| Formula | Symmetry | Case | Method | Remark | Result |
|---|---|---|---|---|---|
| ordered CaAl₁.₅Ga₂.₅ | No. 6 | - | DFT (r2SCAN) | - | calculated density 4.222 g/cm^3; average nearest-neighbour interatomic distance 2.660 Å; lattice parameter along the a axis 6.072 Å; b 6.084 Å; unit-cell edge length c 6.153 Å; angle between the a and c axes of the conventional cell 118.1 degrees |
| Ti₂NbWC₃ | No. 8 | -1.2% biaxial strain in the (001) plane | DFT (r2SCAN) | - | distance from carbon to the furthest atom in its first coordination sphere 2.216 Å; lattice strain Δd/d_0 of the (001) planes 0.742 % |
| Sc₂HfO | No. 194 | - | DFT (r2SCAN) | - | density of states within about 0.2 eV of the Fermi energy 0.805 states/eV per atom |
| AgPtB | P-3m1 | -3% uniaxial strain along [11-20] | DFT (PBEsol) | doubtful: the cells may differ in a second way, such as a distortion that only some of them made, so their differences needn't come from the stated change | density of states within about 0.4 eV of the Fermi energy 0.366 states/eV per atom |
| ScPtCuTl | F-43m | - | hybrid DFT (HSE06) | - | enthalpy of formation -0.57 eV per atom |
| KBiCl₆ | No. 166 | - | BEEF-vdW | - | theoretical bandgap 0.39 eV |
| AgBSe₂ | No. 122 | - | M08-HX | - | theoretical min. direct gap 4.678 eV |
| Ag5Al3 | C2/m | - | DFT (r2SCAN) | - | lattice parameter along the a axis 11.98 Å; b 2.919 Å; unit-cell edge length c 9.489 Å; calculated density 7.817 g/cm^3; average nearest-neighbour interatomic distance 2.757 Å; angle between the a and c axes of the conventional cell 127.5 degrees |
| TiCoRhSi | Cmmm | - | MVS | - | density of states within about 0.4 eV of the Fermi energy 0.638 states/eV per atom |
| In₃PSb₂ | No. 8 | on the lattice of In3AsSb2 | DFT (PBEsol) | - | density of states within about 0.2 eV of the Fermi energy 0.423 states/eV per atom |
| InAl₅As₄Sb₂ | No. 156 | - | DFT (r2SCAN) | - | elastic tensor component C44 28.41 GPa; VRH Poisson's ratio 0.269; Vickers hardness (empirical model) 5.261 GPa; polycrystalline longitudinal sound velocity 5.094 km/s; isotropic aggregate V_S 2.863 km/s; Debye temperature (elastic) 320.9 K |
| Mg₃HfTi₂Ag₆ | No. 65 | - | DFT (r2SCAN) | - | calculated density 7.652 g/cm^3; average nearest-neighbour interatomic distance 2.860 Å; lattice parameter along the a axis 4.372 Å; b 13.10 Å; unit-cell edge length c 7.534 Å; average first-shell bond length around the Ag site 3.030 Å |
| SnGeSeTe | Pm | - | r²SCAN+rVV10 | - | lattice parameter along the a axis 4.725 Å; b 4.104 Å; unit-cell edge length c 11.54 Å; calculated density 5.908 g/cm^3; average nearest-neighbour interatomic distance 2.701 Å; angle between the a and c axes of the conventional cell 90.54 degrees |
| LaAg3AuSi2 | Amm2 | - | SevenNet-l3i5 (machine-learned potential) | - | compression modulus 90 GPa |
| Hf₃InO | No. 63 | -1.5% biaxial strain in the (001) plane | DFT (r2SCAN) | - | lattice parameter along the a axis 3.215 Å; b 11.32 Å; unit-cell edge length c 9.514 Å; calculated density 12.78 g/cm^3; average nearest-neighbour interatomic distance 2.376 Å; minimum distance from In to its nearest neighbors 2.940 Å |
| FePt₂Co | No. 47 | - | WC | - | net magnetization 1.37 μB/atom |
| HfCoSi | No. 62 | +2.4% biaxial strain in the (001) plane, other dimensions held | PET-OMat-S (machine-learned potential) | - | energy difference ΔE with respect to the unstrained lattice 19.55 meV per atom; mean in-plane stress σ_∥ (positive = tensile) 8.447 GPa |
| TiNi₅Cu₂ | No. 139 | -1.6% biaxial strain in the (001) plane | EAM (force field) | - | cell volume per atom 11.6 Å3/atom |
| ordered BaS₀.₂₅Se₀.₇₅ | No. 166 | - | PET-MAD-S 1.6 (machine-learned potential) | - | elastic tensor component C44 30.85 GPa; VRH Poisson's ratio 0.247; polycrystalline longitudinal sound velocity 3.938 km/s; isotropic aggregate V_S 2.283 km/s; Debye temperature (elastic) 229.2 K |
| TaOBr₂I | No. 12 | - | GW (G₀W₀@HSE06) | - | theoretical min. direct gap 3.310 eV |
| Pd9Ni2Au | P4/mmm | - | mBEEF | - | density of states within about 0.4 eV of the Fermi energy 1.058 states/eV per atom; spin polarization near the Fermi level -43.96 %; largest local magnetic moment (spin contribution) 1.098 μB |
| HfFe₄Pt | No. 216 | spins up-up-down-down | DFT (r2SCAN) | doubtful | energy difference E − E(ferromagnetic start) 406.1 meV per Fe atom |
| Cs₂InH₅ | No. 123 | - | DFT (LDA) | - | theoretical min. direct gap 1.677 eV |
| cubic PbVO₃ | No. 221 | - | DFT (LDA) | - | net magnetization 0.07 μB/atom |